DFT results

Calculations on a two-dimensional (2D) nanosheet of CdI4Pb (P2/m, monoclinic) (2 layers) with MS2 yield an E_vac − E_VBM of 6.3 eV.

Calculations on a (110)-oriented surface of zinc orthogermanate (I-42d, tetragonal) (10.1 Å film) with GGA-PBE yield an E_vac − E_VBM of 7.8 eV.

Calculations on a (010)-oriented surface of GeO4Ti (Cmmm, orthorhombic) (13.0 Å film) with BLYP yield an E_vac − E_VBM of 7.4 eV.

With LDA, we obtain for the (100) surface of Sc2InAl2N5 (C2/m) (17.6 Å film) an E_vac − E_VBM of 4.2 eV.

With GGA-PBEsol, we obtain for the (010) surface of Si2GeN4 (P21/m) (5.9 Å film) an E_vac − E_VBM of 6.2 eV.

With revTPSS, we obtain for the (100) surface of CsAuBr3 perovskite (I4/mmm) (11.9 Å film) an E_vac − E_VBM of 6.2 eV.

With GGA-PBE, we obtain for a (110)-oriented surface of gallium monoarsenide (16.3 Å film) an E_vac − E_VBM of 4.9 eV. In experiments on it, the ionisation energy is 5.56 eV (single crystal, (110) face, cleaved surface, photoelectric yield).

With GGA-PBEsol, we obtain for a sheet of SnPtSeS3 (remark: doubtful) an E_vac − E_VBM of 5.9 eV.

With HSE, we obtain for a two-dimensional (2D) nanosheet of GeS2Sb2Te2 (R3m, rhombohedral) (1 layer) (remark: doubtful) an E_vac − E_VBM of 4.6 eV.

With PBE0@PBE, we obtain for the (100) surface of LiGaS2 (Pna21) (6.5 Å film) an E_vac − E_VBM of 7.1 eV.

Calculations on a two-dimensional (2D) nanosheet of 2H beta-gallium monoselenide (2 layers) with PBE0@PBE yield an E_vac − E_VBM of 6.2 eV. As measured, GaSe (phase not stated) has an ionisation energy of 5.4 eV.

With LAK, we obtain for a neutral missing Te atom (site 7 of 9) in a sheet of Bi5SbTe9 (30-atom cell) (remark: doubtful) an E_vac − E_VBM of 5.0 eV.

With revPBE, we obtain for a (110)-oriented surface of strontium carbonate (Pnma, orthorhombic) (11.2 Å film) an E_vac − E_VBM of 5.4 eV.

With r²SCAN, we obtain for the (11-20) surface of LiVO2 (R-3m) (8.3 Å film) an E_vac − E_VBM of 3.1 eV.

With GGA-PBE, we obtain for the (11-20) surface of ScCuS2 (P3m1) (5.6 Å film) an E_vac − E_VBM of 4.9 eV.

With HSE06@PBE, we obtain for the (110) surface of Si2N2O (Cmc21) (18.8 Å film) an E_vac − E_VBM of 7.7 eV.

With HSE06@PBE, we obtain for a two-dimensional (2D) nanosheet of In2SSe (P-3m1, trigonal) (2 layers) an E_vac − E_VBM of 6.4 eV.

Calculations on a (11-20)-oriented surface of MgO2Zn (P3m1, trigonal) (9.8 Å film) with GGA-PBE yield an E_vac − E_VBM of 5.7 eV.

With optB88-vdW, we obtain for a two-dimensional (2D) nanosheet of SSeW (P-3m1, trigonal) (4 layers) an E_vac − E_VBM of 4.7 eV.

Calculations on a (001)-oriented surface of yttrium orthoniobate (P2_1, monoclinic) (5.3 Å film) with GGA-PBEsol yield an E_vac − E_VBM of 3.6 eV.

Calculations on a two-dimensional (2D) nanosheet of STe3W2 with GGA-PBEsol (remark: doubtful) yield an E_vac − E_VBM of 4.6 eV.

Calculations on a (100)-oriented slab of hafnium(IV) oxide (about 8 Å thick, with Se for the outermost O) with HSE06@PBE yield an E_vac − E_VBM of 6.1 eV.

With RPBE, we obtain for a (010)-oriented surface of NbO5V (Cm, monoclinic) (7.4 Å film) an E_vac − E_VBM of 6.6 eV.

With HSEsol, we obtain for a (11-20)-oriented surface of GaInSb2 (P3m1, trigonal) (8.9 Å film) an E_vac − E_VBM of 5.2 eV.

With LDA, we obtain for the (010) surface of InGaAlAs3 (Imm2) (6.2 Å film) an E_vac − E_VBM of 5.1 eV.

Calculations on the (100) surface of LaTi2TaO8 (I-4m2) (10.6 Å film) with r²SCAN yield an E_vac − E_VBM of 7.0 eV.

Calculations on a (11-20)-oriented surface of Ge2Sn (P3m1, trigonal) (4.2 Å film, hydrogen-capped) with GGA-PBEsol yield an E_vac − E_VBM of 4.9 eV.

Calculations on a two-dimensional (2D) nanosheet of Bi2SSb2SeTe4 with PBE0@PBE (remark: doubtful) yield an E_vac − E_VBM of 6.3 eV.

With GGA-PBEsol, we obtain for a (010)-oriented surface of Al2As2In3P3 (Cm, monoclinic) (4.1 Å film) an E_vac − E_VBM of 5.5 eV.

With rSCAN, we obtain for a (11-20)-oriented surface of Mg4S3Te (P3m1, trigonal) (6.2 Å film) an E_vac − E_VBM of 6.0 eV.

Calculations on a (100)-oriented surface of aluminum orthoniobate (P2_1, monoclinic) (14.6 Å film) with LDA yield an E_vac − E_VBM of 7.8 eV.

With LDA, we obtain for a two-dimensional (2D) nanosheet of GeSSeSn (P2_1/m, monoclinic) (1 layer) an E_vac − E_VBM of 5.2 eV.